Computed values

With DFT-r2SCAN, we obtain for the rhombohedral Au6AgSn8(10-11) surface (R-3) (13.1 Å film) an E_vac − EF of 4.4 eV.
With GAM, we obtain for a (11-20) film of Ba2PdGe (about 9 Å thick (on the ordered crystal's own axes)) an E_vac − EF of 2.7 eV.